Calculated properties

- ordered Hg0.25Cd0.75Te [P-4m2, no. 115], Cd_i, in the growth that favours it most: r2SCAN+rVV10 with HSE06 band edges charge-state +2 formation energy (EF at the VB maximum) 0.13 eV, charge-state +1 formation energy (EF at the VB maximum) 1.22 eV, charge-state 0 formation energy (EF at the VB maximum) 2.32 eV
- beta-Ga2O3 [C2/m, no. 12], (Vac_Ga–N_O) defect complex: r2SCAN (remark: N_O–v_Ga(-4) may not be converged; N_O–v_Ga can rearrange into a lower defect) (3-/4-) level relative to the valence band maximum 2.76 eV
- Si2(CN2)N2 [Aea2], N on Si's site, in equilibrium with the phases into which the crystal would decompose: r2SCAN with HSE06 band edges charge-state +1 formation energy (EF at the VB maximum) 5.34 eV, charge-state 0 formation energy (EF at the VB maximum) 6.95 eV, charge-state -1 formation energy (EF at the VB maximum) 9.39 eV, charge-state -2 formation energy (EF at the VB maximum) 12.50 eV, charge-state -3 formation energy (EF at the VB maximum) 16.83 eV
- (001) Si1 Y3 surface [Pnma, no. 62], Si termination above Y: r2SCAN electron work function 3.36 eV